Computed values

- face-centered cubic Al(111)/monoclinic Mg3P2O8(011): r2SCAN+rVV10 d_min (film–substrate) 1.87 Å, interface dipole (ID) 0.230 eV
- hexagonal Cr2AlC(0001)/body-centered cubic Mo(111): r2SCAN+rVV10 work of separation 4.59 J m⁻², d_min (film–substrate) 2.25 Å, work function of the film minus that of the substrate 0.647 eV
- monoclinic TaSb2(20-1)/B1 MgO(100): r2SCAN+rVV10 (remark: this method failed a lab check: work of separation) work of separation 0.411 J m⁻²
- cubic Mg2Sn(110)/tetragonal Ga2AsP(100) [zincblende (110)]: r2SCAN+rVV10 work of separation 0.950 J m⁻², d_min (film–substrate) 2.53 Å, interface dipole (ID) -0.860 eV
- orthorhombic MgTe2O5(010)/cubic Ge(111): r2SCAN+rVV10 work of separation 0.812 J m⁻², d_min (film–substrate) 1.94 Å, interface dipole (ID) -0.384 eV
- tetragonal Sn(100)/cubic RhSi(110), lattice match 4: r2SCAN+rVV10 work of separation 1.50 J m⁻², d_min (film–substrate) 2.67 Å, work function of the film minus that of the substrate -1.11 eV
- cubic VN(100)/cubic MgAl2O4(100): r2SCAN+rVV10 d_min (film–substrate) 1.91 Å
- SrSn0.25Ti0.75O3/CaHfO3, coherently strained to (001)-oriented SrTiO3: a dielectric-dependent hybrid+SOC Ev(first layer) - Ev(second layer) 0.358 eV, calculated band gap Eg of the first layer 3.81 eV, calculated band gap Eg of the second layer 6.71 eV
- Pnna BiNbO4(010) on Pcca BiGaO3(001): r2SCAN+rVV10 with HSE06 band edges Ev(film) - Ev(substrate) -0.466 eV, Ec(film) - Ec(substrate) 0.734 eV
- Dy on InAs(110): r2SCAN with HSE06 band edges (remark: this method failed a lab check: a barrier's change between two contacts on one III–V crystal; this method failed a lab check: a barrier's change between two nitrides or other such compounds on Si or Ge; 4f levels left out) Schottky barrier to the conduction band -0.413 eV, Schottky barrier to the valence band 0.662 eV
- body-centered cubic Na(110)/α-Ti3SiC2(0001): r2SCAN+rVV10 work of separation 1.48 J m⁻², d_min (film–substrate) 2.86 Å, work function of the film minus that of the substrate -2.19 eV
- Rh(111) coating on KCl(110) (rock salt type): r2SCAN+rVV10 (remark: this method failed a lab check: a work of adhesion's change between two substrates) work of separation 0.580 J m⁻², min(W_sep, 2γ_metal) 0.580 J m⁻², Young's contact angle 142 deg
- hexagonal Nb3Te4(10-10)/rhombohedral perovskite PrAlO3(10-14): r2SCAN+rVV10 (remark: this method failed a lab check: work of separation) work of separation 1.01 J m⁻²
- P63/mmc BN(0001) on R-3c AlF3(0001), fit 2: r2SCAN+rVV10 work of separation 0.238 J m⁻², d_min (film–substrate) 2.78 Å, interface dipole (ID) -0.0292 eV
- PtTc on amorphous Al2O3: r2SCAN with HSE06 band edges (remark: a learned potential made the glass; doubtful) Schottky barrier to the valence band 3.42 eV
- tetragonal BaSe3(001)/cubic MgS(100) heterointerface: r2SCAN+rVV10 with HSE06 band edges Ev(film) - Ev(substrate) -0.706 eV, Ec(film) - Ec(substrate) -2.68 eV
- Pnma NiSi(111) on Fm-3m BaF2(111): r2SCAN+rVV10 d_min (film–substrate) 1.96 Å, interface dipole (ID) 1.03 eV
- Pm-3m Sr3SnO(110) on F-43m InAs(110): r2SCAN+rVV10 with HSE06 band edges (remark: this method failed a lab check: a barrier's change between two metals on one substrate) Schottky barrier to the conduction band -0.592 eV, Schottky barrier to the valence band 0.883 eV
- BaSi/Si(110) interface: r2SCAN with HSE06 band edges Schottky barrier to the conduction band 0.471 eV, Schottky barrier to the valence band 0.648 eV
- orthorhombic Rb2PtS2(001)/orthorhombic La3TaO7(001): r2SCAN+rVV10 work of separation 0.778 J m⁻², d_min (film–substrate) 2.79 Å, interface dipole (ID) -1.41 eV
- Fm-3m Au(110) on C2/c PrNbO4(010), fit 3: r2SCAN+rVV10 d_min (film–substrate) 2.29 Å, interface dipole (ID) 0.682 eV
- I41/a CaMoO4(101) on Fd-3m Si(111), fit 4: r2SCAN+rVV10 d_min (film–substrate) 1.70 Å
- Al0.6Si0.4O0.38N0.88 gate dielectric on GaN: DFT-r2SCAN (remark: a learned potential made the glass) density ρ of the insulating film 2.81 g/cm^3, ion-clamped dielectric constant of the insulator 3.53
- P4132 Mo3Al2C(100) on I41md TaAs(001): r2SCAN+rVV10 d_min (film–substrate) 2.10 Å, work function of the film minus that of the substrate -0.0448 eV
- Pb/InAlP2(001) interface: r2SCAN with HSE06 band edges (remark: this method failed a lab check: a barrier's change between two contacts on one III–V crystal; this method failed a lab check: a barrier's change between two nitrides or other such compounds on Si or Ge) Schottky barrier to the conduction band 1.53 eV, Schottky barrier to the valence band 0.705 eV
- body-centered cubic Nb(110) on a monoclinic Ag2ZnSiO4(010) substrate: r2SCAN+rVV10 with HSE06 band edges (remark: this method failed a lab check: a barrier's change between two metals on one substrate) Schottky barrier to the conduction band 0.0616 eV, Schottky barrier to the valence band 2.12 eV
- orthorhombic Ag3Sn(100)/orthorhombic AlGaN2(010) [wurtzite (10-10)]: r2SCAN+rVV10 (remark: this method failed a lab check: work of separation) work of separation 1.58 J m⁻²
- magnesium zinc oxide Mg2ZnO3 in P-3m1: DFT-r2SCAN V/N 9.4 Å^3/atom
- Cs2HfTe3O12 in R-3m, (21-31) surface: DFT-r2SCAN (remark: may be polar) γ_surf 1.19 J m⁻²
- hexagonal C(0001)/trigonal AlPO4(0001): r2SCAN+rVV10 d_min (film–substrate) 3.07 Å, interface dipole (ID) -0.0809 eV
- bilayer with PtSe2 on top of PtSeTe: r2SCAN+rVV10 with HSE06 band edges Ec(top layer) - Ec(bottom layer) -0.245 eV
- orthorhombic PbCl2(001)/SiO2(110) (I-42d): r2SCAN+rVV10 d_min (film–substrate) 2.05 Å